DFT results

- normal As–As bond in the vicinity of the GaAs(001)/Al2O3 interface (GaAs with As termination), 1.5 Å into the GaAs from interface 2, the lower As-terminated (001) face of GaAs against Al2O3, total charge 0, reaction: As-As + H2O → As-OH + H-As: DFT-r2SCAN (remark: one path at one site in one model; may include a change elsewhere in the stack; not checked against measurements) E_IS relative to neutral site + H2O(g) -1.29 eV, E_FS relative to neutral site + H2O(g) -0.15 eV